Simulation summary

formula	symmetry	system	functional	remark	result
subsurface H interstitial in Ir(111)	-	1.7 H atoms/nm², lowest-energy site within 2.15 Å below the surface	rev-vdW-DF2	-	vertical offset of H above the highest atoms of the clean substrate -1.29 Å; distance from the hydrogen atom to its nearest iridium neighbor 1.64 Å; Bader charge of the hydrogen atom -0.05 e
amorphous In-Zn oxide (In:Zn = 1:1)	-	O atom (neighbours Zn at 1.89 Å (which has 4 O), Zn at 1.90 Å (4 O), In at 2.04 Å (4 O); 3.15 Å from the defect) at an O vacancy (charge +1; the missing O was bonded to 1 In and 3 Zn; nearest metals In at 1.8 Å, Zn at 1.9 Å, Zn at 2.2 Å, Zn at 2.6 Å and Zn at 3.3 Å)	HSE06 on r2SCAN geometries	not checked against measurements; a learned potential made the glass; it may ionize in a larger cell; this form is never the stable one in HSE06	¹⁷O isotropic hyperfine coupling constant -32.3 MHz; principal ¹⁷O hyperfine coupling constant of smallest magnitude -22.9 MHz; principal ¹⁷O hyperfine coupling constant of intermediate magnitude -23.1 MHz; largest-magnitude principal value of the ¹⁷O hyperfine tensor -51.0 MHz
Y-doped wurtzite AlN with Y on 8.33% of cation sites	-	(0001) film, +3% epitaxial strain, one Al44Y4N48 SQS supercell	DFT-LDA	not checked against measurements	clamped static relative permittivity perpendicular to the c axis 9.34; ε_zz (static, z ∥ c) at constant strain 11.69
alpha-quartz silica	#154	point defect Ir_i, μ_tot(q = 0) = 1 μB, μ_tot(q = -1) = 0 μB	HISS	such barriers missed their lab check, and real ones can be far lower	electron capture barrier E_b (classical, CCD, initial charge state q = 0) 0.90 eV; Marcus-theory energy barrier to electron capture, initial charge 0 0.37 eV